Crystal & Symmetry & Method & Result \\
\hline
Cs$_2$I$_4$O$_{11}$ & P6$_3$ & r2SCAN meta-GGA & electron density of states mass 10 m_e; effective density of conduction states at 300 K 8.1e+20 per cm³; distance to the next conduction band 0.00 eV; hole mass 6.3 m_e; hole density of states mass 7.4 m_e; effective density of valence states at 300 K 5e+20 per cm³ \\
Cs$_2$FeLi$_2$O$_4$ & P$\bar{1}$ & r2SCAN+U & electron density of states mass 11 m_e; effective density of conduction states at 300 K 9e+20 per cm³; distance to the next conduction band of its spin 0.12 eV; hole mass 24 m_e; hole density of states mass 18 m_e; effective density of valence states at 300 K 1.9e+21 per cm³ \\
AsCd$_2$La$_2$O$_2$P & P4mm & r2SCAN meta-GGA & electron density of states mass 0.54 m_e; effective density of conduction states at 300 K 9.9e+18 per cm³; distance to the next conduction band 0.05 eV; hole mass 0.47 m_e; hole density of states mass 1.5 m_e; effective density of valence states at 300 K 4.6e+19 per cm³ \\
LiSe$_4$UY & Imma & r2SCAN+rVV10 & electron density of states mass 6.0 m_e; effective density of conduction states at 300 K 3.7e+20 per cm³; distance to the next conduction band of its spin 0.00 eV; hole mass 2.2 m_e; hole density of states mass 3.0 m_e; effective density of valence states at 300 K 1.3e+20 per cm³ \\
α-NaAlO2 & R-3m & r2SCAN meta-GGA & electron density of states mass 0.42 m_e; effective density of conduction states at 300 K 6.7e+18 per cm³; distance to the next conduction band 3.44 eV; hole mass 3.0 m_e; hole density of states mass 12 m_e; effective density of valence states at 300 K 9.9e+20 per cm³ \\
BaYAgTeSe2 & Cmcm & r2SCAN+rVV10 & electron density of states mass 0.98 m_e; effective density of conduction states at 300 K 2.4e+19 per cm³; distance to the next conduction band 0.22 eV; hole mass 0.53 m_e; hole density of states mass 0.72 m_e; effective density of valence states at 300 K 1.5e+19 per cm³ \\
CuGa₂AsTe₂ & I-4m2, No. 119 & r2SCAN+rVV10 & electron density of states mass 0.060 m_e; effective density of conduction states at 300 K 3.7e+17 per cm³; distance to the next conduction band 0.63 eV; hole mass 0.36 m_e; hole density of states mass 0.91 m_e; effective density of valence states at 300 K 2.2e+19 per cm³ \\
BaLaNpO$_6$ & P$\bar{3}$1c & r2SCAN meta-GGA & electron density of states mass 40 m_e; effective density of conduction states at 300 K 6.3e+21 per cm³; distance to the next conduction band 0.00 eV; hole mass 2.9 m_e; hole density of states mass 5.2 m_e; effective density of valence states at 300 K 3e+20 per cm³ \\
Mn$_2$Na$_6$O$_{15}$V$_4$ & P2/c & r2SCAN+U & electron density of states mass 7.9 m_e; effective density of conduction states at 300 K 5.5e+20 per cm³; distance to the next conduction band of its spin 0.00 eV; distance to the conduction bottom of the other spin 0.07 eV; hole mass 5.7 m_e; hole density of states mass 7.7 m_e \\
C$_{20}$H$_{36}$Cl$_2$CuN$_{12}$O$_8$ & P$\bar{1}$ & r2SCAN+rVV10 & electron density of states mass 7.6 m_e; effective density of conduction states at 300 K 5.3e+20 per cm³; distance to the next conduction band of its spin 0.40 eV; distance to the conduction bottom of the other spin 0.44 eV; hole mass 9.2 m_e; hole density of states mass 6.3 m_e \\
Ca2SiSe4 & P21/m & r2SCAN+rVV10 & electron density of states mass 0.65 m_e; effective density of conduction states at 300 K 1.3e+19 per cm³; distance to the next conduction band 0.12 eV; hole mass 0.66 m_e; hole density of states mass 0.85 m_e; effective density of valence states at 300 K 1.9e+19 per cm³ \\
AgS$_3$ScSr & P2$_1$/m & r2SCAN meta-GGA & electron density of states mass 0.72 m_e; effective density of conduction states at 300 K 1.5e+19 per cm³; distance to the next conduction band 0.39 eV; hole mass 0.86 m_e; hole density of states mass 1.3 m_e; effective density of valence states at 300 K 3.6e+19 per cm³ \\
C$_6$H$_6$N$_6$O$_3$ & P2$_1$/m & r2SCAN+rVV10 & electron density of states mass 14 m_e; effective density of conduction states at 300 K 1.4e+21 per cm³; distance to the next conduction band 0.02 eV; hole mass 3.4 m_e; hole density of states mass 4.0 m_e; effective density of valence states at 300 K 2e+20 per cm³ \\
CsNpS$_4$Si & P$\bar{1}$ & r2SCAN+rVV10 & electron density of states mass 22 m_e; effective density of conduction states at 300 K 2.6e+21 per cm³; distance to the next conduction band of its spin 0.04 eV; hole density of states mass 24 m_e; effective density of valence states at 300 K 2.9e+21 per cm³; distance to the next valence band of its spin 0.00 eV \\
FeNaO$_6$Sr$_3$ & R$\bar{3}$c & r2SCAN+U & electron density of states mass 11 m_e; effective density of conduction states at 300 K 9.2e+20 per cm³; distance to the next conduction band of its spin 0.00 eV; hole mass 3.6 m_e; hole density of states mass 7.2 m_e; effective density of valence states at 300 K 4.8e+20 per cm³ \\
Rb2PuBr4Cl2 & C2/m & r2SCAN+rVV10 & electron density of states mass 14 m_e; effective density of conduction states at 300 K 1.3e+21 per cm³; distance to the next conduction band of its spin 0.20 eV; hole mass 6.7 m_e; hole density of states mass 8.3 m_e; effective density of valence states at 300 K 6e+20 per cm³ \\
CdCl$_4$Li$_2$ & Imma & r2SCAN meta-GGA & electron density of states mass 0.44 m_e; effective density of conduction states at 300 K 7.4e+18 per cm³; distance to the next conduction band 0.46 eV; hole mass 2.4 m_e; hole density of states mass 2.4 m_e; effective density of valence states at 300 K 9.1e+19 per cm³ \\
Ga$_4$O$_7$Sn & Pmn2$_1$ & r2SCAN meta-GGA & electron density of states mass 0.85 m_e; effective density of conduction states at 300 K 2e+19 per cm³; distance to the next conduction band 0.09 eV; hole mass 3.0 m_e; hole density of states mass 2.9 m_e; effective density of valence states at 300 K 1.3e+20 per cm³ \\
SrMg2S3 & P-3m1 & r2SCAN meta-GGA & electron density of states mass 1.2 m_e; effective density of conduction states at 300 K 3.3e+19 per cm³; distance to the next conduction band 0.93 eV; hole mass 0.69 m_e; hole density of states mass 0.80 m_e; effective density of valence states at 300 K 1.8e+19 per cm³ \\
Li3In2(PO4)3 & P21/c & r2SCAN meta-GGA & electron density of states mass 0.56 m_e; effective density of conduction states at 300 K 1.1e+19 per cm³; distance to the next conduction band 0.71 eV; hole mass 9.5 m_e; hole density of states mass 13 m_e; effective density of valence states at 300 K 1.2e+21 per cm³ \\
HPd$_2$Rb & Fd$\bar{3}$m & r2SCAN meta-GGA & electron density of states mass 2.6 m_e; effective density of conduction states at 300 K 1e+20 per cm³; distance to the next conduction band 1.59 eV; hole mass 0.93 m_e; hole density of states mass 7.3 m_e; effective density of valence states at 300 K 4.9e+20 per cm³ \\
Cl$_6$LiRbSe & P312 & r2SCAN+rVV10 & electron density of states mass 6.4 m_e; effective density of conduction states at 300 K 4.1e+20 per cm³; distance to the next conduction band 0.10 eV; hole mass 21 m_e; hole density of states mass 26 m_e; effective density of valence states at 300 K 3.3e+21 per cm³ \\
Ag3WCl8 & C222 & r2SCAN+U+rVV10 & electron density of states mass 1.8 m_e; effective density of conduction states at 300 K 6e+19 per cm³; distance to the next conduction band of its spin 0.20 eV; distance to the conduction bottom of the other spin 0.66 eV; hole mass 2.2 m_e; hole density of states mass 3.6 m_e \\
BeNaSb & P6$_3$/mmc & r2SCAN meta-GGA & electron density of states mass 2.1 m_e; effective density of conduction states at 300 K 7.5e+19 per cm³; distance to the next conduction band 0.41 eV; hole mass 0.42 m_e; hole density of states mass 1.1 m_e; effective density of valence states at 300 K 3e+19 per cm³ \\